tetradymite (Bi₂Te₂S) (space group R3̄m) / HSE06 / HSE06 band gap of the free-standing monolayer: 1.45 eV